DFT results

| Compound | Symmetry | Case | Method | Remark | Result |
|---|---|---|---|---|---|
| Sc<sub>3</sub>Ru<sub>2</sub>Au | P4/mmm | neutral vacant scandium site (13-fold site), 24 atoms/cell | r²SCAN | - | mean outward displacement of first-shell atoms from the defect site -0.038 Å; maximum host-atom displacement Δr<sub>max</sub> 0.148 Å |
| TaNbCo<sub>4</sub> | P-6m2 | neutral vacant cobalt site (site 3 of 3), 36 atoms/cell | r²SCAN | - | mean outward displacement of first-shell atoms from the defect site -0.066 Å; maximum host-atom displacement Δr<sub>max</sub> 0.100 Å |
| RhCo<sub>2</sub>Ni<sub>3</sub>Al<sub>6</sub> | P4/mmm | neutral vacant nickel site (site 1 of 2), 48 atoms/cell | r²SCAN | - | mean outward displacement of first-shell atoms from the defect site -0.058 Å; maximum host-atom displacement Δr<sub>max</sub> 0.073 Å |
| Zr<sub>6</sub>AgIn | Pm-3 | neutral vacant zirconium site, 32 atoms/cell | r²SCAN | - | mean outward displacement of first-shell atoms from the defect site -0.020 Å; maximum host-atom displacement Δr<sub>max</sub> 0.270 Å |
| Ti6TaAlC4 | P-6m2 | neutral C vacancy (site 2 of 2), 48-atom cell | r²SCAN | - | mean outward displacement of first-shell atoms from the defect site 0.072 Å; maximum host-atom displacement Δr<sub>max</sub> 0.087 Å |
| In4GaAs4Sb | Cm | neutral As vacancy (site 1 of 4), 30-atom cell | r²SCAN | - | mean outward displacement of first-shell atoms from the defect site -0.173 Å; maximum host-atom displacement Δr<sub>max</sub> 1.090 Å |
| Na<sub>2</sub>Ti<sub>6</sub>O<sub>13</sub> | C2/m | neutral vacant oxygen site (site 1 of 7), 42 atoms/cell | r²SCAN | - | mean outward displacement of first-shell atoms from the defect site 0.418 Å; maximum host-atom displacement Δr<sub>max</sub> 0.498 Å |
| Hf<sub>2</sub>Co<sub>2</sub>Pt<sub>2</sub>ZnAl | P-4m2 | neutral vacant cobalt site, 32 atoms/cell | PBEsol | - | mean outward displacement of first-shell atoms from the defect site -0.002 Å; maximum host-atom displacement Δr<sub>max</sub> 0.054 Å |
| MgYAu<sub>2</sub> | P4/mmm | neutral vacant gold site, 32 atoms/cell | r²SCAN | doubtful: a label or description may not fit the structure that was computed | mean outward displacement of first-shell atoms from the defect site -0.032 Å |
| Ba3Sc2BiO9 | P-3m1 | neutral Ba vacancy (site 2 of 2), 30-atom cell | PBEsol | - | mean outward displacement of first-shell atoms from the defect site 0.055 Å; maximum host-atom displacement Δr<sub>max</sub> 0.117 Å |
| ScHf<sub>2</sub>TaC<sub>4</sub> | P2/m | neutral scandium-on-tantalum antisite, 32 atoms/cell | r²SCAN | - | mean outward displacement of first-shell atoms from the defect site 0.071 Å; maximum host-atom displacement Δr<sub>max</sub> 0.081 Å |
| Yb<sub>2</sub>Sn | P6<sub>3</sub>/mmc | neutral tin-on-ytterbium antisite (11-fold site), 36 atoms/cell | r²SCAN | - | mean outward displacement of first-shell atoms from the defect site -0.075 Å; maximum host-atom displacement Δr<sub>max</sub> 0.148 Å |
| full-Heusler TiMn<sub>2</sub>Al | - | neutral manganese-on-titanium antisite, 32 atoms/cell | r²SCAN | doubtful | mean outward displacement of first-shell atoms from the defect site -0.044 Å; maximum host-atom displacement Δr<sub>max</sub> 0.044 Å |
| AlPSSe<sub>3</sub> | P1 | neutral vacant sulfur site, 36 atoms/cell | HSE06 | - | mean outward displacement of first-shell atoms from the defect site -0.324 Å; maximum host-atom displacement Δr<sub>max</sub> 0.550 Å |
| CsK<sub>2</sub>CoO<sub>2</sub> | I4/mmm | neutral vacant oxygen site, 30 atoms/cell | r²SCAN | - | mean outward displacement of first-shell atoms from the defect site 0.144 Å; maximum host-atom displacement Δr<sub>max</sub> 0.144 Å |
| MoRh<sub>2</sub> | Cmcm | neutral molybdenum-on-rhodium antisite (next to 4 Mo and 8 Rh), 36 atoms/cell | r²SCAN | - | mean outward displacement of first-shell atoms from the defect site -0.001 Å; maximum host-atom displacement Δr<sub>max</sub> 0.057 Å |
| SrAu4Sb | F-43m | neutral Sr-on-Sb antisite, 24-atom cell | r²SCAN | - | mean outward displacement of first-shell atoms from the defect site -0.011 Å; maximum host-atom displacement Δr<sub>max</sub> 0.108 Å |
| BaPdGa<sub>6</sub> | P4/mmm | neutral gallium-on-palladium antisite, 32 atoms/cell | r²SCAN | - | mean outward displacement of first-shell atoms from the defect site 0.072 Å; maximum host-atom displacement Δr<sub>max</sub> 0.074 Å |
| CoAl<sub>5</sub> | I4/mcm | neutral vacant aluminum site (2-fold site), 24 atoms/cell | r²SCAN | - | mean outward displacement of first-shell atoms from the defect site 0.092 Å; maximum host-atom displacement Δr<sub>max</sub> 0.136 Å |
| MgB2S4 | I4/m | neutral B vacancy, 56-atom cell | r²SCAN | - | mean outward displacement of first-shell atoms from the defect site 0.232 Å; maximum host-atom displacement Δr<sub>max</sub> 1.327 Å |
| V<sub>2</sub>NiAu | P4/mmm | neutral vacant nickel site, 32 atoms/cell | r²SCAN | - | mean outward displacement of first-shell atoms from the defect site -0.008 Å; maximum host-atom displacement Δr<sub>max</sub> 0.058 Å |
| CdO | Pmmn | neutral vacant cadmium site (site 2 of 2), 24 atoms/cell | r²SCAN | - | mean outward displacement of first-shell atoms from the defect site 0.483 Å |
| Pd<sub>11</sub>In<sub>5</sub> | P2/m | neutral vacant palladium site (site 6 of 7), 32 atoms/cell | r²SCAN | - | mean outward displacement of first-shell atoms from the defect site -0.043 Å; maximum host-atom displacement Δr<sub>max</sub> 0.259 Å |
| La<sub>2</sub>AgBi | P4/mmm | neutral vacant lanthanum site, 32 atoms/cell | r²SCAN | - | mean outward displacement of first-shell atoms from the defect site -0.051 Å; maximum host-atom displacement Δr<sub>max</sub> 0.300 Å |